ωB97X-D3(BJ) run on initial complex formed between BBr3 and PH3 in the gas phase before protolytic cleavage to BBr2PH2 and HBr, singlet spin state finished: d(H–Br) for the bond formed by the reaction = 3.45 angstrom, Mayer bond order of the new H–Br bond made by the reaction = 0.00
transition-state theory with Eckart tunneling on ωB97M-V//ωB97X-D3(BJ) run on gas-phase formation of Co(SiCl3)(CO)3 and SiCl3CH2CHCH2 from Co(CH2CHCH2)(CO)3 and Si2Cl6 by silylation (remark: not checked against measurements; part of the path wasn't followed, so the barrier may be higher) finished: decadic logarithm of the fraction of reactive collisions in the infinite-pressure limit at 100 °C = -28.5, decadic logarithm of the fraction of reactive collisions in the infinite-pressure limit at 200 °C = -23.9, decadic logarithm of the fraction of reactive collisions in the infinite-pressure limit at 300 °C = -20.8, decadic logarithm of the fraction of reactive collisions in the infinite-pressure limit at 400 °C = -18.7
HSE run on zircon-type ZrSiO4, (Y_Zr + Y_Zr) complex, charge -1, spin 1/2, about Cs symmetry, nucleus: Y with 8 O at 2.17 to 2.39 Å, part of the defect, 2.34 Å from the atom with the most spin finished: net spin within the atom's Voronoi cell = -0.004 electrons, N_s↑ − N_s↓ in the atom's PAW sphere = -0.001 electrons, net p-electron spin within the atom's projector augmented-wave sphere = -0.004 electrons, d contribution to the site's PAW-sphere spin magnetisation = -0.006 electrons
r2SCAN+rVV10 run on clean Si0.5Ge0.5(100)-p(2×2) with asymmetric dimers after uptake of 6.5 HF/nm², removal of one surface atom as GeF4(g), 1.23 nm² surface cell (remark: not checked against measurements; a rebuilt layer, which a real surface needn't reach; an upper bound; one random arrangement of the alloy) finished: ΔE_rem (minimum over sites found, any ligands supplied by the surface) = 6.93 eV
ωB97X-D3(BJ) run on transition structure for formation of In(C2H5)3 and Zn(C2H5)F via gas-phase ligand exchange of In(C2H5)2F with Zn(C2H5)2, singlet PES finished: abs(ν_imag) = 36 cm^-1, overall charge on the first reactant's atoms by Hirshfeld (stockholder) partitioning = -0.17 e
r²SCAN run on amorphous indium zinc oxide with an atomic In:Zn ratio of 2:1, O atom (bonded to 2 In and 1 Zn; 2.85 Å from the defect) at interstitial H (charge +1; as a hydroxyl; nearest metals Zn at 2.3 Å, In at 2.6 Å, In at 2.7 Å, In at 2.7 Å and In at 2.8 Å) (remark: not checked against measurements; a learned potential made the glass; the structure isn't a minimum in HSE06; without the cell's charged background, about 0.2 eV higher per unit of positive charge; with the core hole its sign may differ) finished: initial-state O 1s core-level binding energy shift relative to the O average in the defect-free film = -0.27 eV, initial-state O 1s core-level shift (CLS) from the same atom's binding energy in the pristine structure = -0.05 eV
transition-state theory with Eckart tunneling on PW6B95-D3(BJ)//ωB97X-D3(BJ) run on SiH2I2 + CH3CH2OH → SiH2IOCH2CH3 + HI (gas-phase protonolysis) (remark: the same calculation in ωB97M-V missed its lab check on rates) finished: log10 k at 100 °C (high-pressure limit, k in cm³ molecule⁻¹ s⁻¹) = -18.4, log10 k at 200 °C (high-pressure limit, k in cm³ molecule⁻¹ s⁻¹) = -17.7, log10 k at 300 °C (high-pressure limit, k in cm³ molecule⁻¹ s⁻¹) = -17.2, log10 k at 400 °C (high-pressure limit, k in cm³ molecule⁻¹ s⁻¹) = -16.8
rev-vdW-DF2 run on clean Ag(111), ordered monolayer of the amine C4H11N (R-NH2 → RNH2*, R = butyl), 5.56 molecules/nm², 2 per cell (remark: not checked against measurements; not every molecule is bonded to the surface) finished: reaction energy per molecule relative to the uncoated surface and gas-phase molecules (negative = favorable) = -0.81 eV, monolayer formation energy per unit area from the uncoated surface and the gas (negative if favourable) = -4.5 eV/nm²
r2SCAN ΔSCF on r2SCAN+rVV10 geometries run on pristine am-HfO2 surface, surface O atom (bonded to H and 2 Hf; 0.5 Å below the adsorbate-free surface's top heavy atom) beside reacted EtSH (split into C2H5S (on Hf) and H (on O)), adsorbed at a surface density of 0.84 × 10¹⁴ per cm² (remark: its lab check passed, but had no case like this; one small patch, and a learned potential made the glass; other products may be lower) finished: O 1s BE (vs. E_vac of the adsorbate-free surface, one-point calibration to experiment) = 536.97 eV, oxygen 1s core-electron binding energy shift (ΔCEBE) from the same level in the substrate = 1.37 eV, initial-state O 1s chemical shift referenced to the substrate signal = 0.40 eV, core-hole screening contribution to the O 1s BE shift relative to the substrate signal = 0.97 eV
rev-vdW-DF2//r2SCAN+rVV10 run on amorphous AlOF, ligand transfer F* + AlCl3 → Cl* + AlFCl2, which hands Cl to a top Al atom (originally bonded to 4 F and 2 O), 1.39 nm² cell (remark: not checked against measurements; one site of one small amorphous model; the starting site has a lower form) finished: energy of the lowest-energy bound state located relative to the separated reactants = -1.90 eV, reaction energy from the most stable bound state found to the separated products = 1.98 eV
HISS run on near-interface N_O in an a-HfO2/a-InGaZn4O7 stack, a-InGaZn4O7 side, 0.8 Å from interface 2, local coordination 1 Hf + 1 In + 2 Zn (remark: one site in one model; includes a wider rearrangement of the stack; not converged with the cell's size; the same calculation in HSE06 missed its lab check) finished: +5/+4 CTL referenced to the VBM of amorphous InGaZn4O7 = 1.53 eV
LAK ΔSCF on r2SCAN geometries run on Ti3AlC(001)/m-HfO2(001)/Ti3AlC(001) stack, added N atom (bonded to 6 Ti at 2.00 to 2.08 Å; 2.1 Å into the electrode from the electrode's outer plane) at N on C's site (2.1 Å into the electrode from the electrode's outer plane) in a stack (remark: atoms' shifts narrowly missed their lab check; one small model of the interface; the stack's own moments are left out) finished: N 1s CEBE (zero at E_F, scale calibrated to one measured line) = 397.16 eV
HSE06 on r2SCAN geometries run on amorphous In-Ga-Zn-O (In:Ga:Zn = 1:3:2), O atom (bonded to 2 Ga and 1 Zn; 3.93 Å from the defect) at an O vacancy holding one H (charge -1; as H on metal; the missing O was bonded to 2 Ga and 1 Zn; nearest metals Ga at 1.6 Å, Zn at 1.7 Å, Ga at 1.9 Å, Ga at 2.9 Å and Zn at 3.4 Å) (remark: such values missed their lab check; a learned potential made the glass; it may ionize in a larger cell; metals trap two of the electrons, and in HSE06 such forms are almost never as stable as charge +1; the sign means little, as η is near 1) finished: ¹⁷O quadrupole coupling constant (C_Q) = -4.72 MHz
r2SCAN on HSE06 geometries run on alpha-Al2O3 [R-3c], Be on Al's site, charge +2, spin 3/2, about C3 symmetry, nucleus: Al with 6 O at 1.83 to 2.00 Å, 2.0 Å from the atom with the most spin (remark: the isotropic part lacks core polarization) finished: a_iso(²⁷Al) = -11.9 MHz, b(²⁷Al) = (A_∥ − A_iso)/2 = -0.04 MHz
r2SCAN+rVV10 run on tetragonal (P42/nmc) Hf0.5Zr0.5O2 with Ba on 3.12% of the cation sites and compensating vacancies on 1.56% of the O sites, clamped to the polar phase's (111) plane at +2% biaxial strain, in its own lowest orientation, one quasi-random Zr16Hf15BaO63 cell (remark: this method missed its lab check; the tetragonal cell is distorted, and is tetragonal only on average) finished: ΔE vs. polar Pca21 film = 37.5 meV per formula unit
HSE run on 2H-aluminum nitride, (Si_Al + Hf_Al) complex, charge +1, spin 1/2, about C1 symmetry, nucleus: Si with 4 N at 1.73 to 1.78 Å, part of the defect, 3.25 Å from the atom with the most spin (remark: sensitive to the k-mesh; the isotropic part lacks core polarization) finished: weakest principal silicon-29 hyperfine coupling = -73.0 MHz, ²⁹Si A-tensor principal component of second-largest magnitude = -73.3 MHz, silicon-29 hyperfine interaction along the principal axis of strongest coupling = -81.9 MHz
HSE06 on r2SCAN geometries run on carbon [Fd-3m], interstitial boron atom at a pure-edge Lomer dislocation, Burgers vector 1/2⟨110⟩, line along ⟨110⟩, glide plane (001), core structure: 5/7 ring, one defect per 10.1 Å of line (remark: the same calculation in r2SCAN missed its lab check in Si; the crystal between the cell's cores is strongly sheared) finished: binding energy to the dislocation in charge state -1 (positive = attractive) = 7.73 eV, binding energy to the dislocation in charge state 0 (positive = attractive) = 7.02 eV
ωB97M-V/SMD//B3LYP-D4 run on third transition state for cleavage of the Si–O bond in the SiO2 cluster model Si(OH)2F-OSiH3 by HF2⁻ in aqueous solution, 4 further explicit waters, etchant at 1 mol/L, associative path; at this point: Si-O breaks finished: Si(central)–O(leaving) Wiberg index = 0.24, IAO charge on the central Si atom = 1.98 e, charge of the departing O atom in the intrinsic atomic orbital basis = -0.88 e
rev-vdW-DF2 run on the reaction Ru(Me-amd)2(CO)2* → Ru(Me-amd)(CO)2* + Me-amd* on Ru(0001) precovered with 3.8 NH per nm², 1.59 nm² cell, Me-amd: N,N'-dimethylacetamidinate (remark: the barrier may be far too high, as the path may not begin at the reactant's lowest pose; DFT didn't follow the whole path) finished: Ru-N bond length in the transition state (breaking bond) = 2.82 angstrom, absolute value of the transition-state imaginary frequency, frozen slab = 87 cm^-1, net Bader charge of the adsorbate at the transition state = -0.95 e, ΔE_ZPE‡ for the forward reaction = -0.03 eV
r²SCAN run on Ru2Al3 [I4/mmm], free-standing 0.22 nm thick (110) film, 1 atomic layer, 300 K, current along [1-10] (remark: not checked against measurements; magnetic here, unlike the bulk, perhaps spuriously) finished: Sharvin conductance per unit width with E_F shifted by -0.2 eV = 3.70 G₀/nm, Sharvin conductance per unit width with E_F shifted by -0.1 eV = 4.10 G₀/nm, Sharvin conductance per unit width with E_F shifted by +0.1 eV = 4.12 G₀/nm, Sharvin conductance per unit width with E_F shifted by +0.2 eV = 4.06 G₀/nm
transition-state theory on rev-vdW-DF2//r2SCAN+rVV10 run on (2×1) dimer reconstruction of silicon (100) bearing one chemisorbed hydrogen atom on each dimer atom, reaction Si-H* + B(OEt)3 → Si-B(OEt)2* + EtOH (ligand exchange on a hydrogen-ended surface), 1.18 nm² supercell (remark: not checked against measurements) finished: log10(k/s⁻¹) from the adsorbed state at 100 °C = -12.3, log10(k/s⁻¹) from the adsorbed state at 200 °C = -6.9, log10(k/s⁻¹) from the adsorbed state at 300 °C = -3.5, log10(k/s⁻¹) from the adsorbed state at 400 °C = -1.0
r2SCAN+rVV10 on r2SCAN geometries run on tungsten interstitial in amorphous SiO2, charge state +3, E_F at midgap, averaged over the lowest-energy site of each cell (remark: not checked against measurements; a learned potential made the glass) finished: solution energy with respect to elemental bulk W = 9.10 eV, formation energy with μ_W set to the energy of an isolated W atom = 0.75 eV
r2SCAN ΔSCF on r2SCAN+rVV10 geometries run on clean Ir(111), C atom (in C2H5; bonded to 2 H and C, and to Ir of the surface; one of 2 alike) of reacted GaEt3 (split into C2H5Ga (on Ir) and 2 × C2H5 (on Ir)), adsorbed at a surface density of 0.98 × 10¹⁴ per cm² (remark: its lab check passed, but had no case like this; other products may be lower) finished: binding energy of the C 1s photoemission line (zero at the Fermi level, calibrated using one measured line) = 282.96 eV
RPBE on r2SCAN geometries run on gold interstitial in amorphous Ru50Ti50, geometry-optimized from the largest cavities, site average (remark: not checked against measurements; a learned potential made the glass; other atoms move most in some hops) finished: solution energy at the transition state of the lowest-barrier hop (bulk Au reference) = 1.15 eV